DFT results

Compound & Space group & System & Method & Remark & Result \\
\hline
methylated amorphous SiO2 as a model for SiOCH, with 2.8 Si–CH3 nm⁻² and 1.4 OH nm⁻² & - & reaction [C7H5O2]* + Ru(EtCp)2 → EtCp* + [C7H5O2]Ru(EtCp) (Ru(EtCp)2 = bis(ethylcyclopentadienyl)ruthenium) at a full inhibitor layer of benzoic acid (bound by PhCOOH + OH* → C7H5O2* + H2O; 0.7 per nm²), 1.45 nm² cell, gas at 10 Pa & transition-state theory on ωB97M-V//r2SCAN+rVV10 & not checked against measurements; a higher saddle may lie on the way; from a constrained structure, not a true saddle; one patch of a glass that a learned potential made; the slab may have a lower form; with estimated vibrations & base-10 logarithm of the per-site net rate in s⁻¹ at 150 °C, assuming no competing reactions -40.6; base-10 logarithm of the per-site net rate in s⁻¹ at 250 °C, assuming no competing reactions -33.1; base-10 logarithm of the per-site net rate in s⁻¹ at 350 °C, assuming no competing reactions -27.9 \\
Zn2SnO4 & P4122 & Au on Zn's site, on the 4c site with 4 O neighbours at a mean 1.99 Å & DD-RSH-CAM & spin-orbit coupling matters here, and is left out; less sure for a partly filled d or f shell; the host's gap may be too wide; this method missed its lab check & (+/0) thermodynamic transition level above the valence band edge 1.74 eV; (+/0) thermodynamic transition level below the conduction band edge 3.04 eV; (0/-) thermodynamic transition level above the valence band edge 3.00 eV; (0/-) thermodynamic transition level below the conduction band edge 1.78 eV \\
Ni2LaSi2 & I4/mmm, No. 139 & r2SCAN structure & LAK + Boltzmann transport with a constant mean free path & not checked against measurements & transverse ordinary magnetoresistance Δρ/ρ0 (three-axis mean, B × mean free path = 100 T·nm) 0.99 %; transverse ordinary magnetoresistance Δρ/ρ0 (three-axis mean, B × mean free path = 1000 T·nm) 20 %; orbital LMR at B × MFP = 100 T nm (mean of three axes) 0.37 %; orbital LMR at B × MFP = 1000 T nm (mean of three axes) 7.1 % \\
isolated slab with 3 metal-atom layers built from bulk P21/c ZrO2 in the (011) orientation & - & bare & PBEsol on r2SCAN+rVV10 geometries & not checked against measurements & surface energy (mean of both faces) 1.58 J/m^2; relative energy with the bulk monoclinic (P21/c) phase set to zero 1248.7 meV per cation; absolute difference in E_vac between the top and bottom surfaces 0.60 eV \\
ordered Hf0.5Zr0.5O2 & Pc, No. 7 & point defect Cu(Hf), polar orthorhombic phase, Hf and Zr in alternate (001) planes, charge +1, spin 2, about C1 symmetry, nucleus: Cu with 6 O at 1.94 to 2.22 Å, part of the defect and with the most spin & PBEsol on HSE06 geometries & this charge is never the stable one; a lower, rearranged state exists; not a gapped ground state in this method & atomic spin population (Voronoi partitioning) 0.903 electrons \\
reaction MoH2(Cp)* → MoH2* + (Cp)* on Si-terminated tetragonal MoSi2(112) & - & - & r2SCAN+rVV10//rev-vdW-DF2 & this method puts whole depositions too far uphill; the surface itself rearranges & ΔrE for separately adsorbed species 0.59 eV \\
polar orthorhombic (Pca21) HfO2 with uncompensated vacancies on 4.69% of the O sites & - & stress-free, Hf32O61 cell, single domain, axis 1 the long one and 3 along the polarization as counted from fluorite & DFT (PBEsol) & not checked against measurements & C44 90 GPa; C55 92 GPa; C66 133 GPa \\
CdSe & P63mc & slip by 1/3[-1-123] on (11-22), between atomic planes 1.39 Å apart & r2SCAN meta-GGA & not checked against measurements & unstable stacking-fault energy, also relaxed sideways 779 mJ/m²; fraction of the full slip at which the generalized stacking fault energy peaks, also relaxed laterally 0.73 \\
Rh65Al35 as a non-crystalline solid & - & melt-quenched & DFT (PBEsol) & a learned potential made the glass & DOS at EF 0.84 states/(eV atom) \\
amorphous HfO2 with 6.7 OH per nm² & - & reaction [C2H3O2]* + HfCp2Me2 → Me* + [C2H3O2]Hf(C5H5)2Me* (HfCp2Me2 = bis(cyclopentadienyl)dimethylhafnium) at a full inhibitor layer of acetic acid (bound by AcOH + OH* → C2H3O2* + H2O; 6.7 per nm²), less one molecule per cell,, 1.19 nm² cell & HSE06-D3(BJ)//r2SCAN+rVV10 & not checked against measurements; one patch of a glass that a learned potential made & adsorbed-product state energy with respect to the isolated reactants 0.54 eV \\
amorphous InGaZnO4 & - & O atom (neighbours Ga at 1.85 Å (which has 4 O), Zn at 2.05 Å (4 O), Zn at 2.13 Å (5 O), In at 2.15 Å (5 O); 3.01 Å from the defect) at an O vacancy (charge 0; the missing O was bonded to 1 In, 1 Ga and 1 Zn; nearest metals Ga at 1.8 Å, In at 2.1 Å, Zn at 2.4 Å, Ga at 2.8 Å and Ga at 3.2 Å) & LAK with a full core hole on r2SCAN geometries & such values missed their lab check; a learned potential made the glass; it may ionize in a larger cell & defect-induced shift of the same atom's O K-edge onset -0.06 eV; O K-edge XAS spectral centroid relative to that of the same atom in the absence of the defect 0.01 eV \\
pre-reaction complex for the gas-phase abstraction reaction RhCl(PF3)2 + SiH3 → Rh(PF3)2 + SiH3Cl & - & doublet & r2SCAN-D4//ωB97X-D3(BJ) & not checked against measurements & H_rel (298 K, separated reactants as zero) -178.8 kJ/mol \\
alpha-Al2O3 & R-3c & La on Al's site, charge +2, spin 1, about C1 symmetry & r2SCAN on HSE06 geometries & - & total spin population on the Al atoms -0.03 electrons; total spin population on the La atoms 0.06 electrons; total spin population on the O atoms 1.97 electrons \\
amorphous oxide with a metal composition of In:Ga:Zn = 2:1:1 & - & O atom (neighbours Ga at 1.92 Å (which has 4 O), In at 2.11 Å (5 O), In at 2.25 Å (6 O), In at 2.45 Å (5 O)), defect-free, quenched sample 3, 1 eV broadening, energy scale calibrated to ZnO's measured peak & r2SCAN with half a core hole & such values missed their lab check; a learned potential made the glass & O K-edge absorption onset at a cross section of 0.25 Mb 531.95 eV; center of gravity of the O K-edge absorption from 528 to 548 eV 538.46 eV; O K-edge XAS peak position (1st of 4 peaks) 534.6 eV; O K-edge photoabsorption peak location (no. 2 of 4) 537.1 eV; energy position of peak 3 of 4 in the O K-edge absorption spectrum 539.3 eV; oxygen K-edge absorption peak energy (4th of 4 peaks) 541.3 eV \\
reaction Si(OSiH3)(OH)2-OSiH3 + HF + H3PO4 (aq, Si-O cleavage, SiO2 cluster model) & - & 3 further explicit waters, etchant at 1 mol/L, its parts already together, associative path & r2SCAN-D4/SMD//B3LYP-D4 & this method missed its lab check; in ωB97M-V/SMD it lies below a neighboring minimum, so is no barrier from that side & free energy of the hydrogen-transfer transition state TS2 with respect to the isolated reactants at 25 °C 31.4 kJ/mol \\
gas-phase reaction SiCl3(CH2CH2CH3) + Si(OH)2(OSiH3)2 → Si(OH)(OSiH3)2(OSiCl2(CH2CH2CH3)) + HCl & - & second reactant: a molecular model of a geminal silanol; surface modeled: silica & ωB97X-D3(BJ) & - & length of the newly formed Si–O bond in the first product 1.62 Å; Si–O Mayer bond order in the first product (new bond) 1.21; Hirshfeld partial charge on Si at the reaction center of the first product 0.44 e; newly formed H–Cl bond distance in product 2 1.28 Å; H–Cl Mayer bond order in the second product (new bond) 0.99 \\
Ge & P63/mmc & slip by 1/3[-12-10] on (10-10), between atomic planes 2.31 Å apart & r2SCAN meta-GGA & - & slip vector magnitude 3.997 Å \\
a 4-atom Rh cluster on bare WC(0001), ending in W & - & lowest form found, unreacted with the surface & DFT (PBEsol) & the same calculation in r2SCAN+rVV10 missed its lab check; a larger cell may hold a lower, longer shape & per-atom dissociation energy of the supported cluster into isolated adatoms 0.23 eV; binding energy of one atom to the rest of the adsorbed cluster, relative to an isolated adatom (positive if bound) 0.34 eV; energy per atom relative to the bulk metal -0.29 eV; per-atom atomisation energy of the adsorbed cluster into gas-phase atoms, leaving the clean slab 6.97 eV; dissociation energy into adsorbed 2-atom and 2-atom clusters 0.74 eV \\
asymmetric 70° grain boundary in hexagonal close-packed ruthenium with boundary planes (10 -6 -4 1)/(8 -6 -2 -9) & - & - & r2SCAN meta-GGA & - & largest interstitial void radius (void center to nearest nucleus) 2.11 Å \\
the Σ13 (431)[-111] symmetric tilt grain boundary in fluorite NiSi2 & - & - & RPBE & not checked against measurements & EGB 0.850 J/m^2 \\
anation of [VF2(H2O)4]⁺ by F⁻ to yield [VF3(H2O)3] and H2O in aqueous medium & - & - & ωB97M-V/SMD//B3LYP-D4 with 12 explicit outer waters & this method missed its lab check; the method's mean absolute error on like measurements is 1.8 log units & log₁₀ K_bind (25 °C) 0.9; standard Gibbs energy of reaction (ΔrG°) at 25 °C -5.2 kJ/mol \\
the gas-phase dissociative electron attachment e⁻ + AlOCl2 → AlOCl + Cl⁻ & - & - & B2GP-PLYP-D3(BJ)//ωB97X-D3(BJ) & not checked against measurements & thermodynamic threshold energy at 0 K -0.40 eV \\
Be-doped m-Hf0.5Zr0.5O2 (P21/c), 3.12 cat% Be, with 1.56% compensating O vacancies & - & clamped to the polar phase's (111) plane at -2% biaxial strain, in its own lowest orientation, one quasi-random Zr16Hf15BeO63 cell & r2SCAN+rVV10 & the monoclinic phase is strongly distorted & ρ 7.791 g/cm^3; effective polar phonon frequency 310 cm-1 \\
zb-GaN:Lu with Lu on 16.7% of cation sites & - & stress-free, one quasi-random Ga40Lu8N48 cell & r2SCAN+rVV10 & - & unit-cell volume per cation site 24.17 Å^3 \\
one Rh atom on free-standing graphene with a single C vacancy whose 3 rim atoms are replaced by N & - & where it lands & r2SCAN+rVV10 & this method missed its lab check & vertical distance from the sheet midplane 1.50 Å \\
bare Mo(110) & - & reaction MoO2(acac)2 → MoO(acac)2* + O* (MoO2(acac)2 = bis(acetylacetonato)dioxomolybdenum) at a full inhibitor layer of butanethiol (bound by BuSH → C4H9S* + ½ H2; 5.9 per nm²), less one molecule per cell,, 1.54 nm² cell & optB88-vdW//r2SCAN+rVV10 & not checked against measurements; the inhibitors move aside, over an unknown barrier & adsorbed-product state energy with respect to the isolated reactants -1.09 eV \\
e + CH2=CHCN → CH2CCN + H+ + 2e (dissociative ionization, gas phase) & - & parent molecule: acrylonitrile & ωB97M-V//ωB97X-D3(BJ) & - & thermodynamic threshold energy at 0 K 17.94 eV \\
cubic Ti2C & - & r2SCAN structure & r2SCAN + Boltzmann transport with a constant mean free path & this method missed its lab check; the bands' parts of the mean Hall coefficient nearly cancel, so unequal scattering could change even its sign & effective carrier density derived from the magnitude of the averaged Hall coefficient at 295 K 3.38 ×10²² cm⁻³; Hall mobility per nm of mean free path at 295 K 0.769 cm²/Vs \\
(10-14) NiCl2 with one additional NiCl2 unit & - & reaction Ni* + 2 Cl* + PMe3(g) → NiCl2(PMe3)(g) at the added Ni atom (originally bonded to 4 Cl), 1.44 nm² cell & r2SCAN+rVV10 & not checked against measurements; a structure isn't fully relaxed; another spin state is close in energy & overall reaction energy per removed atom -0.25 eV \\
cleavage of the Si-N bond in Si(NHSiH3)3-NH2 (Si3N4 cluster model) by aqueous HF in the presence of H3PO4 & - & 3 further explicit waters, etchant at 1 mol/L, its parts already together, associative path & PBE0-D3(BJ)/SMD//B3LYP-D4 & this method missed its lab check & Gibbs free energy of the reactant complex relative to the separated reactants at 25 °C -18.7 kJ/mol; Gibbs free energy change at 25 °C from the separated reactants to transition state 1 (Si-O bond-forming step) 10.8 kJ/mol; ΔG of the first intermediate (adduct) vs. separated reactants at 25 °C -12.5 kJ/mol; free energy of the hydrogen-transfer transition state TS2 with respect to the isolated reactants at 25 °C -9.3 kJ/mol; Gibbs free energy change from the separated reactants to the second intermediate, an adduct, at 25 °C -30.1 kJ/mol; G_rel of TS3 (forming Si···F bond, 2 H transfers, zero at separated reactants, 25 °C) 13.7 kJ/mol \\
the gas-phase ion-pair formation e⁻ + Co(CO)2(NO)(PH3) → Co(CO)2(NO)⁻ + PH3⁺ + e⁻ & - & - & r2SCAN-D4//ωB97X-D3(BJ) & not checked against measurements & thermodynamic threshold energy at 0 K 9.21 eV \\
W5Si3 & I4/mcm, No. 140 & point defect Si(W), the 4b W site & r2SCAN + dilute-defect thermodynamics & not checked against measurements & effective energy of formation of the defect at low temperature, stoichiometric crystal 1.70 eV \\